DFT results

Formula, System, Functional, Remark, Result
reaction ZrCp2Cl2* + AlI3* → ZrCp2Cl* + AlClI3* on Al-terminated D023-ZrAl3(110), -, optB88-vdW//rev-vdW-DF2, this method puts whole depositions too far uphill, ΔE_rxn (species adsorbed separately) 0.47 eV
"fluorinated (111) surface of cubic bixbyite In2O3, 3.4 F atoms/nm²", "ligand transfer F* + SiBr4 → Br* + SiFBr3, which hands Br to a top In atom (originally bonded to 3 O and 3 F), simulation cell with a 1.78 nm² cross-section parallel to the surface", ωB97M-V//r²SCAN+rVV10, not checked against measurements; the reagent may bind far more strongly at the surface's O, "adsorption energy E_ads prior to reaction, with negative values for exothermic adsorption -1.00 eV"